DFT results

| Crystal | Space group | Theory | Result |
|---|---|---|---|
| VSnS3Se | P3m1 | PBE+D3(BJ) | volume per atom 20.7 Å³/atom |
| ZnSiO3 | Ibam | HSE06@PBE | theoretical E_gap 5.40 eV |